GGA-PBEsol run on Mo₂Co₅Ru (space group #38) finished: energy of formation = -0.08 eV/atom
HSE run on Nb₂Rh₂In (space group #139) (remark: doubtful: it relaxed to a cell whose proportions differ from the given one's by over 8%) finished: energy of formation = -0.52 eV/atom
GGA-PBEsol run on cubic perovskite BaPbO₃ finished: energy of formation = -1.76 eV/atom
PBEsol+D3(BJ) run on SrCaO₄ (space group #12) (remark: doubtful: it includes the strain energy of another functional's geometry) finished: energy of formation = -2.07 eV/atom
HSE run on In₆AlPSb₆ (space group #44) (remark: doubtful: it includes the strain energy of another functional's geometry) finished: energy of formation = -0.23 eV/atom
rev-vdW-DF2 run on ScNbO₄ (space group #115) (remark: doubtful: it includes the strain energy of another functional's geometry) finished: energy of formation = -3.11 eV/atom
MACE-MPA-0+D3(BJ) (machine-learned potential) run on SrLaPSe (space group #160) finished: energy of formation = -1.80 eV/atom
MACE-MPA-0 (machine-learned potential) run on Co₂NiGa (space group #123) finished: energy of formation = -0.12 eV/atom
r2SCAN+SOC run on Ta₃TiC₂Ge₂ (space group #156) finished: energy of formation = -0.65 eV/atom
r²SCAN run on Mg₂Y₃Tl (space group #164) finished: energy of formation = -0.29 eV/atom
GGA-PBEsol run on Pt₂Pd₂GeSi₃ (space group #6) finished: energy of formation = -0.63 eV/atom
r²SCAN run on CaMg3La2Ni4 (space group C222) finished: energy of formation = -0.10 eV/atom
r²SCAN run on Zr₂ZnN (space group #63) finished: energy of formation = -1.15 eV/atom
r²SCAN run on Ge₆SSe₃Te₂ (space group #156) finished: energy of formation = -0.11 eV/atom
rMS-RPBEl run on LiMnC₂O₆ (space group #148) (remark: doubtful: it includes the strain energy of another functional's geometry) finished: energy of formation = -1.45 eV/atom
WC run on LiAg₂PCl₆ (space group #146) finished: energy of formation = -0.87 eV/atom
PET-MAD-S 1.6 (machine-learned potential) run on ScTa2In3 (space group Cmmm) finished: energy of formation = -0.04 eV/atom
PBEsol+D3(BJ) run on CuSnZn₂O₄ (space group #10) (remark: doubtful: it includes the strain energy of another functional's geometry) finished: energy of formation = -1.16 eV/atom
HSE06+D3(BJ) run on Zr2I5Br (space group Amm2) finished: energy of formation = -1.50 eV/atom
SevenNet-0 (machine-learned potential) run on SrRh₂O₆ (space group #162) finished: energy of formation = -1.19 eV/atom
DFT-LDA run on Na₂Li₂SrP₂ (space group #166) finished: energy of formation = -0.73 eV/atom
AM05 run on MgZnSe₂ (space group #39) (remark: doubtful: it includes the strain energy of another functional's geometry) finished: energy of formation = -0.91 eV/atom
GGA-PBEsol run on Ni4Pt5Cu (space group P4/mmm) finished: energy of formation = -0.09 eV/atom
GGA-PBEsol run on Ca₃Ta₂O₃Se₄ (space group #173) finished: energy of formation = -2.01 eV/atom